Calculated properties

Al₃Co₄La in R3̄m (in the unit cell of LaPt₄Al₃) was studied in PBEsol, where its lowest optical phonon at the zone centre (negative if imaginary) equals 53.51 cm⁻¹.
Within r2SCAN, Al₃InAsSb₃ in Pm is found to have a hole mass (harmonic mean over directions) of 0.161 m_e.
Within BEEF-vdW, HfTiSe2Te2 in P-3m1 (+0.5% uniaxial strain along [11-20]) is found to have a density of states within about 0.2 eV of the Fermi level of 0.485 states/eV per atom, an energy relative to the unstrained cell of 0.076 meV/atom and a uniaxial stress, positive in tension of 0.351 GPa.
Within r2SCAN, PbB₂ZrSO₅ in P1 is found to have a formation energy of -2.40 eV per atom.
Within HSE06, YScIn2N4 in P4mm is found to have a calculated smallest direct gap of 1.709 eV.
IrAgNiCo in Pmm2 (+1% axial strain along [010] at fixed cross-section) was studied in MS-PBEl, where its magnetic moment equals 0.85 μB per atom.
Within LDA, GeSbSe3 in R-3 (-0.5% uniaxial strain along [1-100]) is found to have a volume of 25.1 Å³ per atom.
Within EV93, Zr₂HfS₃Se₃ in P3m1 is found to have an electron effective mass of 0.64 electron masses.
Within r2SCAN+rVV10, L12 Pd₃Cr is found to have a density of states within about 0.4 eV of the Fermi level of 1.093 states/eV per atom and a largest spin moment on one atom of 3.536 μB.
Within PBEsol, AuIn2 in Fm-3m (+1.5% uniaxial strain along [110], other dimensions held) (remark: without LO-TO splitting) is found to have a highest zone-center phonon of 117 cm⁻¹.
Zn₃BaSi in R3m was studied in BEEF-vdW, where its formation energy equals -0.08 eV per atom.
Within LDA, Cu₃AsTe₄ in P4̄3m (at a pressure of 0.5 GPa) is found to have a density of states within about 0.2 eV of the Fermi level of 0.490 states/eV per atom.
PbZrBa₂O₆ in I4/m was studied in vdW-DF-cx, where its volume equals 15.4 Å³ per atom.
Within r2SCAN, MoWN in P2/m is found to have a lattice constant a of 4.991 Å, a lattice constant b of 2.872 Å, a lattice constant c of 5.295 Å, a density of 13.55 g/cm³, a mean distance to the nearest neighbour of 2.148 Å and a β of the conventional cell of 108.4 °.
Within PBEsol, AgRu₂ in R32 is found to have a resistivity times mean free path, ρλ (along c) of 13.40 10⁻¹⁶ Ω m².
Within PBEsol, Sn₂GePb₂ in R3̄m is found to have a lowest optical phonon at the zone centre (negative if imaginary) of 14.21 cm⁻¹.
CaCd2ZnTe4 in R3m was studied in LDA, where its hole mass (harmonic mean over directions) equals 0.362 m_e.
Within HSE06, In₂Cu₂STe₃ in C2 is found to have an electron effective mass of 0.10 electron masses.
CuAu-I ordered InGaAs2 in P-4m2 (+1% uniaxial strain along [001]) was studied in r2SCAN (remark: doubtful: the differences between the cells may be largely numerical noise or rounding; without LO-TO splitting), where its highest zone-center phonon equals 247 cm⁻¹.
Within HSE06+D3, ScCl₂Br in C2/m is found to have a calculated band gap of 4.74 eV.
Ga₂Al₂P₂AsSb in Pmm2 was studied in PBEsol+D3(BJ)-ATM+SOC (remark: doubtful), where its hole mass (harmonic mean over directions) equals 0.210 m_e.
Within HSE06, In₄Au₂Pd in R3̄m is found to have a volume of 22.5 Å³ per atom.
Zn₂Au₂Ba₃As₄ in P3̄m1 was studied in BEEF-vdW, where its calculated band gap equals 0.00 eV.
Within MACE-MPA-0 (machine-learned potential), ZnCuPt₂ in Pmmm is found to have a formation energy of -0.38 eV per atom.
MoNbGe₂ in P3m1 was studied in r2SCAN, where its resistivity from phonons at 300 K (in the basal plane) equals 53.62 μΩ cm, its resistivity from phonons at 300 K (along c) equals 42.93 μΩ cm, its electron-phonon coupling constant λ equals 0.415 and its electrons' mean free path at 300 K equals 4.577 nm.
Within r2SCAN, Si₂C₃ in I4̄m2 is found to have a calculated band gap of 1.51 eV.
Ga₂YLaSi₂ in P3̄m1 was studied in BLYP (remark: doubtful: it includes the strain energy of another functional's geometry), where its formation energy equals -0.50 eV per atom.
Within r2SCAN+D3(BJ), AlInSe₃ in C2/m (at a pressure of 3 GPa) is found to have a lattice constant a of 12.82 Å, a lattice constant b of 3.812 Å, a lattice constant c of 10.02 Å, a density of 5.153 g/cm³, a mean distance to the nearest neighbour of 2.420 Å and a shortest distance from Se to its first shell of neighbours of 2.319 Å.
Within HSE06, Nb₂ZrN₃ in P4/nmm is found to have a volume of 11.0 Å³ per atom.
Within r2SCAN, Zn₄SeS₂Te in I4̄ (biaxial ε∥ = -1%, (100) plane) is found to have an energy relative to the unstrained cell of 1.201 meV/atom and a mean in-plane stress, positive in tension of -0.870 GPa.
InVHf₂ in P4/mmm was studied in HSE06, where its volume equals 19.8 Å³ per atom.
Within r2SCAN, half-Heusler PdTiGe (biaxial ε∥ = -0.75%, (110) plane) (remark: without LO-TO splitting) is found to have a highest zone-center phonon of 253 cm⁻¹.